Computed values

formula & space group & theory & Pugh's ductility index (B/G) & longitudinal sound velocity v$_{L}$ [km/s] & shear sound velocity [km/s] & average sound speed v$_{avg}$ [km/s] & Debye temperature [K] & minimum lattice thermal conductivity [W m-1 K-1] \\
\hline
monoclinic Br6 Rb2 W1 & #12 & r²SCAN+U+rVV10 & 3.01 & 2.30 & 1.10 & 1.24 & 117 & 0.25 \\